DFT results

At the rev-vdW-DF2//r2SCAN+rVV10 level, the reaction O-H* + HfCl4 → O-HfCl3* + HCl at a full inhibitor layer of benzotriazole (bound by benzotriazole + OH* → C6H4N3* + H2O; 4.2 per nm²), less one molecule per cell, on amorphous HfO$_2$ with 6.7 OH/nm² (slab cell with a surface area of 1.19 nm²) (remark: not checked against measurements; one patch of a glass that a learned potential made) shows a net reaction energy with reactants and products at infinite separation of -0.31 eV.
At the optB88-vdW//r2SCAN+rVV10 level, bis(acetylacetonato)dicarbonylruthenium adsorbed on pristine Cu(111) (slab cell with a surface area of 1.48 nm²) (remark: not checked against measurements; the adsorbed molecule has a nearly broken bond) shows an energy of molecular adsorption, with negative values meaning bound of -1.38 eV.
At the rev-vdW-DF2//r2SCAN+rVV10 level, the reaction HfCl4 → HfCl3* + Cl* at a full inhibitor layer of aniline (bound by aniline → C6H6N* + ½ H2; 4.0 per nm²), less one molecule per cell, on Ru(0001), with a quarter layer of O in hcp hollows (2×2) (1.76 nm² cell) (remark: not checked against measurements; from a constrained structure, not a true saddle) shows an apparent barrier (transition state vs. separated reactants) of -1.68 eV, an activation barrier from the adsorbed state of 0.09 eV and an inhibitor-induced shift in transition-state energy (inhibited minus uninhibited surface, each at its best site) of 0.22 eV.
At the r2SCAN+rVV10 level, the reaction HfCl4 → HfCl3* + Cl* at a full inhibitor layer of benzoic acid (bound by PhCOOH → C7H5O2* + ½ H2; 2.0 per nm²), less one molecule per cell, on bare W(110) (1.48 nm² cell) shows an atoms-in-molecules (AIM) charge of the reacting W atom at the transition state of 0.03 e, an atoms-in-molecules (AIM) charge of the reacting Hf atom at the transition state of 1.82 e and an atoms-in-molecules (AIM) charge of the reacting Cl atom at the transition state of -0.66 e.
According to transition-state theory on optB88-vdW//r2SCAN+rVV10, the reaction [C8H17O3P]H* + Ru(EtCp)2 → [C8H17O3P]Ru(EtCp)* + EtCpH (Ru(EtCp)2 = bis(ethylcyclopentadienyl)ruthenium) at a full inhibitor layer of octylphosphonic acid (bound by OctPO3H2 → PC8H18O3* + ½ H2; 5.0 per nm²), less one molecule per cell, on pristine (100) surface of TiN (10 Pa gas pressure, 1.78 nm² cell) (remark: not checked against measurements; a lower path may exist; from a constrained structure, not a true saddle; its electronic state is in doubt; the final products' energy is unknown; with estimated vibrations) has a log10 of net reaction events per site per second at 150 °C, disregarding competing reactions of -80.8, a log10 of net reaction events per site per second at 250 °C, disregarding competing reactions of -65.5 and a log10 of net reaction events per site per second at 350 °C, disregarding competing reactions of -55.1.
At the optB88-vdW//r2SCAN+rVV10 level, the reaction [C6H5O3P]H* + Ru(EtCp)2 → [C6H5O3P]Ru(EtCp)* + EtCpH (Ru(EtCp)2 = bis(ethylcyclopentadienyl)ruthenium) at a full inhibitor layer of phenylphosphonic acid (bound by PhPO3H2 + OH* → PC6H6O3* + H2O; 3.4 per nm²) on amorphous SiO$_2$ with 4.1 OH/nm² (slab cell with a surface area of 1.45 nm²) (remark: not checked against measurements; one patch of a glass that a learned potential made; the slab has a lower form) shows a reaction energy with the products still adsorbed, referenced to the separated reactants of 0.07 eV and a net reaction energy with reactants and products at infinite separation of 1.04 eV.